First-principles data

Compound; Space group; Method; Remark; Bulk-to-shear modulus ratio; P-wave velocity V_P [km s⁻¹]; Transverse sound velocity [km s⁻¹]; Debye velocity [km s⁻¹]; Debye temperature (Θ_D) [K]; Glass limit of κ_lat [W/mK]
Cu2LaNi2; I4/mmm, no. 139; r²SCAN; metallic, and in good metals electrons carry most of the heat; 3.66; 4.26; 1.91; 2.15; 255; 0.71